{"formula": "rhombohedral sodium promethium thulium telluride (Na4PmTm3Te8)", "sg": "R-3m", "xc": "r²SCAN+rVV10", "hole effective mass in the ab plane [mₑ]": 0.36, "hole effective mass along the c axis [mₑ]": 2.5}
{"formula": "TlEr2Cu3S5", "sg": "Cmcm", "xc": "r2SCAN", "hole effective mass along the c axis [mₑ]": 1.3, "m*_h,a [mₑ]": 1.9, "hole mass along the b-axis [mₑ]": 2.2}
{"formula": "monoclinic K3YbS3O12", "sg": "Cc", "xc": "r2SCAN", "hole effective mass m_h* at 10° to the [101] axis [mₑ]": 22, "effective hole mass m_h parallel to [10−1] [mₑ]": 33}
{"formula": "orthorhombic sodium cerium sulfide (Na5CeS4)", "sg": "Immm", "xc": "r²SCAN+rVV10", "m*_h,a [mₑ]": 28}